Computed values

- HgSe<sub>2</sub>Zn (100) surface (Pna2<sub>1</sub>, #33), 3.6 Å thin film: HSE06 calculated lowest direct band-gap energy E<sub>dir</sub> 2.261 eV